Simulation summary

We ran GGA-PBEsol on CoNiGeSi (Pmc21) (remark: without LO-TO splitting) and found that its highest optical phonon frequency at Γ is 402 cm⁻¹.

We ran GGA-PBEsol on trigonal PdNiIn$_3$ (11-20) (P3m1, #156) (6.7 Å slab) and found that its WF is 4.4 eV.